K2TeIBr3 in Fmm2 by PBEsol => energy of formation -1.19 eV/atom
HfTiS4 in C2/m, ultrathin sheet, 4 monolayers by HSE06+D3 => electron affinity 5.44 eV
HfCoPdIn in F-43m, Ni substituting for Pd, 1 in 8 by PBEsol => lattice constant a 6.320 Å, mean distance from the doped site to its 8 nearest neighbours 2.680 Å, change in volume per atom -0.912 %
BaCa(101) surface in P4/nmm, 8.3 Å thick by HSE06 (remark: doubtful: it includes the strain energy of another functional's geometry) => surface energy 0.42 J/m2
β-WB in Cmcm, P substituting for B, 25% P by WC => density of states within about 0.4 eV of the Fermi level 0.424 states/eV per atom
zircon-type lutetium vanadate in I41/amd, point defect Au_V, substituted fraction x = 1/8 by r2SCAN+rVV10 => computed gap between filled and empty levels 1.348 eV
Pb2SeTe in I41/amd by PET-MAD-S 1.6 (machine-learned potential) => volume 32.5 Å³/atom
Ba2Au4In3Sb in P-4m2, point defect Vac_Au^× (site 1 of 3), 30 atoms per supercell, pure elements as reference by vdW-DF-cx (remark: doubtful: it includes the strain energy of another functional's geometry) => defect formation energy 0.76 eV
MgSn3Zn4O8 in Pm, N substituting for O (site 8 of 8), 1 in 16 by r2SCAN+D3(BJ) => net spin moment of the cell 1 μB, largest spin moment on one atom 0.121 μB
ZnInGa in P-1 by r²SCAN => density of states within about 0.4 eV of the Fermi level 0.318 states/eV per atom
Pb4S3Se in P2/m, point defect Vac_Se^×, 32 atoms per supercell, pure elements as reference by SCAN+rVV10 (remark: doubtful: it includes the strain energy of another functional's geometry) => defect formation energy 2.20 eV
WC-type niobium(III) nitride in P-6m2, point defect Sn_Nb, substituted fraction x = 1/18 by PBEsol+DMFT => largest lasting moment of a d shell in the paramagnet 0.068 μB, largest instantaneous moment of a d shell 1.575 μB
Cr3Mn3O8 in C2/m, point defect Vac_O^× (site 2 of 3), 28-atom simulation cell by r2SCANh (remark: not the ground state) => net spin moment of the cell 46 μB, largest spin moment on one atom 4.299 μB
Ti2Cr in I4/mmm, (101) surface, 8.7 Å film by HSE06 (remark: doubtful: it includes the strain energy of another functional's geometry) => surface energy 2.54 J/m2
Hf2NbMo3 in R-3m, point defect Vac_Nb^×, 24 atoms per supercell, pure elements as reference by BLYP (remark: doubtful: it includes the strain energy of another functional's geometry) => defect formation energy 2.14 eV
CeIrGa3 in Fmm2 by WC => computed band gap 0.00 eV
Hg2ZnSTe2 in P3m1, point defect Li_Hg (next to 4 Te), substituted fraction x = 1/8 by TPSSh (remark: doubtful: the k-mesh, or the interpolation on it, may be too coarse) => net spin moment of the cell 0.000 μB, largest spin moment on one atom 0.000 μB
Hf12TeS3 in P1 by HSE06 => density of states within about 0.4 eV of the Fermi level 0.469 states/eV per atom, energy of mixing from Hf3Te and Hf3S in the I-4 structure 21.91 meV/atom
FeCo6Ni2 in Immm by PBEsol (remark: without LO-TO splitting) => top optical phonon 289 cm-1
LiEuO2(100) surface in Pnma, 11.3 Å thick by HSE06 (remark: doubtful: it includes the strain energy of another functional's geometry) => surface energy 1.15 J/m2
Zn3SSeTe in Imm2, (100) surface, 6.0 Å film by HSE06 => mean distance to the nearest neighbour 2.403 Å, distance between the film's outermost nuclei 4.686 Å, shortest distance between two atoms 2.314 Å
Mg3Si2 in P43212 by HSE12s => computed band gap 0.00 eV
GaAlB2P4 in Cm by r²SCAN => hole mass (harmonic mean over directions) 0.290 m_e
Ti5FeN6 in C2/m by PBEsol (remark: not the ground state) => longitudinal speed of sound in a polycrystal 9.602 km/s, transverse speed of sound in a polycrystal 5.600 km/s, elastic Debye temperature 881.0 K